First-principles data

Within Stillinger-Weber (force field), a freestanding sheet of MoS4W (+6% uniaxial strain in its plane, at right angles to a shortest lattice vector, other dimensions held) (remark: without LO-TO splitting) is found to have a highest optical phonon frequency at Γ of 496 1/cm.